Calculated properties

xenotime-type lutetium orthophosphate; r²SCAN; direction-averaged CLTE at room temperature (full QHA with r2SCAN): 4.9 ×10⁻⁶ K⁻¹; absolute ratio of negative- to positive-Grüneisen mode contributions to thermal expansion at room temperature, calculated with r²SCAN: 3 % [measured: linear thermal expansion coefficient = 6.2 10⁻⁶/K (zircon, 293 to 1273 K, dilatometer)]
hexagonal B2 Ru3 Y1 in P6/mmm, #191; r²SCAN; α_sol (flat surface): 39 %; plasmonic figure of merit −ε′/ε″ at 633 nm: 0.28; optical reflectivity at a wavelength of 633 nm: 60 %; visible light transmittance of a film 10 nm thick: 34 %; reflectance difference between polarizations at 633 nm: 1 points; imaginary part of the interband dielectric function averaged over 800–2500 nm: 43.4
trigonal Au3 Cs1 Cu1 Th1 in P3m1, #156; r²SCAN; volume per atom: 28.2 Å^3/atom
monoclinic Br1 Mo1 Nb1 O5 in Cm, #8; HSE; calculated direct gap Eg^dir: 2.67 eV
orthorhombic H3 Ta1 Ti1 in Cmmm, #65; r²SCAN; formation energy: -0.34 eV/atom
AlB2-type ScB2 in P6/mmm; r²SCAN; room-temperature resistivity: 8.7 micro-ohm cm [measured: resistivity = 55 μΩ cm (293 K, approximate, read from a figure)]
Ag5Hg4P8Cl5 in C2/m; r²SCAN+rVV10 with independent particles and HSE06's gap, where absorption reaches 1 per μm (remark: by direct transitions alone, 0.57 eV above the indirect gap); threshold energy hν for an absorption coefficient of 1 per micron: 2.53 eV
triclinic Hg2 Mo2 O7 in P-1, #2; r²SCAN; crystal density: 7.04 g/cm^3; energy above the convex hull of competing phases: -7 meV atom⁻¹; cohesive energy of the solid: 4.55 eV/atom